## α-Al2O3, Fe_i, charge +1, spin 3/2, about Ci symmetry, nucleus: Al with 6 O at 1.83 to 2.03 Å, 2.82 Å from the atom with the most spin, mean of 2 alike
DD-PBE0 on HSE06 geometries results
remark: the isotropic part lacks core polarization
isotropic ²⁷Al hyperfine coupling a: 0.15 MHz
axial ²⁷Al hyperfine coupling b (A∥ = a + 2b): 0.82 MHz

## wurtzite AlN [P63mc], O on N's site, charge 0, spin 1/2, about Cs symmetry, nucleus: Al with 4 N at 1.87 to 1.90 Å, 3.12 Å from the atom with the most spin, mean of 2 alike
r2SCAN on HSE06 geometries results
remark: this charge is never the stable one; the isotropic part lacks core polarization
isotropic ²⁷Al hyperfine coupling a: 34.6 MHz
axial ²⁷Al hyperfine coupling b (A∥ = a + 2b): 1.61 MHz